[G0W0 from r2SCAN, before the exciton] RbNbO₃ (space group P4mm): calculated band gap by G0W0, before the exciton = 3.43 eV
[G0W0 from r2SCAN, before the exciton] scheelite-type YVO₄: calculated band gap by G0W0, before the exciton = 4.80 eV
[G0W0 from r2SCAN, before the exciton] TlTeF₅ (space group Pnma): calculated band gap by G0W0, before the exciton = 7.53 eV
[G0W0 from r2SCAN, before the exciton] double perovskite Ba₂InTaO₆: calculated band gap by G0W0, before the exciton = 6.43 eV
[G0W0 from r2SCAN, before the exciton] beta-NaFeO2-type LiInSe₂: calculated band gap by G0W0, before the exciton = 3.15 eV
[G0W0 from r2SCAN, before the exciton] C₆H₂O₂N₄Se₉S₂ (space group C2): calculated band gap by G0W0, before the exciton = 2.40 eV
[G0W0 from r2SCAN, before the exciton] Be₂AlPN₄ (space group Pnma): calculated band gap by G0W0, before the exciton = 7.47 eV
[G0W0 from r2SCAN, before the exciton] 3R-GaSe: calculated band gap by G0W0, before the exciton = 2.07 eV
[G0W0 from r2SCAN, before the exciton] C₁₄H₆N₆Se (space group P1̄): calculated band gap by G0W0, before the exciton = 1.41 eV
[G0W0 from r2SCAN, before the exciton] MgB₂O₄ (space group C2/c): calculated band gap by G0W0, before the exciton = 10.48 eV
[G0W0 from r2SCAN, before the exciton] C₂₈H₂O₁₀N₂₈S₄ (space group P1̄): calculated band gap by G0W0, before the exciton = 3.09 eV
[G0W0 from r2SCAN, before the exciton] Si(BF4)2F2 (space group I-4m2): calculated band gap by G0W0, before the exciton = 14.60 eV